CCSD(T)//ωB97X-D3(BJ) gives the insertion channel of the gas-phase SiCl2 + AlH(CH3)2 reaction leading to Al(SiHCl2)(CH3)2 a reaction enthalpy at 298 K of -144.0 kJ/mol.

ωB97M-V//ωB97X-D3(BJ) predicts that the gas-phase protolysis MoH2Cp2 + HI → MoHCp2I + H2 (remark: this method missed its lab check on transition metals' reaction enthalpies) has a reaction enthalpy at 298 K of -72.9 kJ/mol, a Gibbs energy of reaction at 100 °C and 1 bar of -63.3 kJ/mol, a Gibbs energy of reaction at 200 °C and 1 bar of -60.7 kJ/mol, a Gibbs energy of reaction at 300 °C and 1 bar of -58.1 kJ/mol and a Gibbs energy of reaction at 400 °C and 1 bar of -55.7 kJ/mol.

ωB97M-V//PBE0-D3(BJ) gives the gas-phase reaction SbH2(NEtMe) → SbH + HNEtMe (remark: not checked against measurements) a reaction enthalpy at 298 K of 69.2 kJ/mol, a Gibbs energy of reaction at 298 K and 1 bar of 25 kJ/mol, a Gibbs energy of reaction at 500 K and 1 bar of -5 kJ/mol and a Gibbs energy of reaction at 700 K and 1 bar of -34 kJ/mol.

r2SCAN-D4//ωB97X-D3(BJ) predicts that the homogeneous gas-phase protolytic reaction between GeH4 and HI producing GeH3I and H2 has a reaction enthalpy at 298 K of -65.6 kJ/mol.

PBE0-D3(BJ)//ωB97X-D3(BJ) (ωB97X-V for some structures) predicts that the homogeneous gas reaction in which Ru(C6H6) oxidatively adds SiH4 to afford RuH(C6H6)(SiH3) (remark: the same calculation in ωB97M-V missed its lab check on transition metals' reaction enthalpies) has a reaction enthalpy at 298 K of -174.1 kJ/mol.

ωB97M(2)//PBE0-D3(BJ) predicts that the gas-phase reaction SiCl4 + H2O → SiCl3(OH) + HCl has a reaction enthalpy at 298 K of -21.2 kJ/mol.

PBE0-D3(BJ) gives the gas-phase reaction CuF → Cu + F a reaction enthalpy at 298 K of 387.5 kJ/mol and a reaction entropy at 298 K and 1 bar of 99 J/(mol K).

RPBE//PBE0-D3(BJ) gives the gas-phase reaction Sc(Me-amd)3 → Sc(CH3NC(CH3)NCH2)(Me-amd)2 + H (Me-amd: N,N'-dimethylacetamidinate) (remark: not checked against measurements) a reaction enthalpy at 298 K of 324.2 kJ/mol.